Simulation summary

With HSE06 ΔSCF on r2SCAN+rVV10 geometries, we obtain for a Hf atom (bonded to 4 Cl and H) of intact adsorbed HfCl4 on H-terminated Si₀.₅Ge₀.₅(100)-(2×1) (one H per dimer atom) (coverage 0.82 per nm²) (remark: not checked against measurements; one random arrangement of the alloy; less sure, as electrons probably drifted into a level that the hole pulls down; less sure for a transition metal in a compound) a Hf 4f7/2 XPS peak shift in binding energy, referenced to Hf with 4 bonded Cl neighbours in HfCl₄ vapour of -1.92 eV.
Calculations on a surface Hf atom (bonded to 5 O, and to O of the adsorbate; 1.6 Å below the adsorbate-free surface's top heavy atom) beside intact adsorbed CF3COOH on hydroxylated (-111) surface of monoclinic HfO₂ with 2.3 terminal and 2.3 bridging OH groups per nm² (coverage 0.76 per nm²) with r2SCAN ΔSCF on r2SCAN+rVV10 geometries (remark: its lab check passed, but had no case like this; at best metastable, as a reacted form is lower; a bond of the surface opens; less sure for a transition metal in a compound) yield a Hf 4f7/2 core-level shift with respect to the substrate line of -0.05 eV, a Hf 4f7/2 initial-state shift vs. the substrate line of -0.27 eV and a final-state contribution to the Hf 4f7/2 core-level shift relative to the substrate peak of 0.22 eV.
Calculations on a Hf atom (in Cl3Hf; bonded to 3 Cl, and to Si of the surface) of the adsorbed product of the step Si-H* + HfCl4 → Si-HfCl3* + HCl on Si(111) surface with each outermost Si atom capped by one H atom (coverage 0.87 per nm²) with PBEsol ΔSCF on r2SCAN+rVV10 geometries (remark: not checked against measurements; the product may have lower forms; less sure, as electrons probably drifted into a level that the hole pulls down; less sure for a transition metal in a compound) yield a Hf 4f7/2 XPS peak shift in binding energy, referenced to Hf with 4 bonded Cl neighbours in HfCl₄ vapour of -2.44 eV.
Calculations on a Hf atom (in C8H21HfN2; bonded to H and 2 N, and to 2 O of the surface) of the adsorbed product of the step O-Hf(NEt2)3* → O-HfH(NEt2)2* + EtN=CHMe (earlier: Hf(NEt2)4 binds at O-H and loses NEt2 as HNEt2) on silanol-terminated SiO₂ (α-cristobalite, (101) face) with 4.9 single ≡Si–OH sites per nm² (coverage 0.61 per nm²) with PBEsol ΔSCF on r2SCAN+rVV10 geometries (remark: not checked against measurements; the product may have lower forms; less sure for a transition metal in a compound) yield a core-level Hf 4f7/2 binding-energy shift (relative to Hf bonded to 4 N in gaseous Hf(NEt2)4) of 0.81 eV.